Calculated properties

Crystal; System; Method; Remark; ¹⁷O quadrupole coupling C_Q (eQV_zz/h) [MHz]; Quadrupolar asymmetry
amorphous In-Zn oxide (In:Zn = 1:2); "O atom (bonded to 2 In and 2 Zn; 3.28 Å from the defect) at an O vacancy (charge 0; the missing O was bonded to 2 In and 1 Zn; nearest metals In at 1.6 Å, Zn at 1.6 Å, In at 2.1 Å, Zn at 2.9 Å and Zn at 3.2 Å)"; r2SCAN; "such values missed their lab check; a learned potential made the glass"; -3.28; 0.32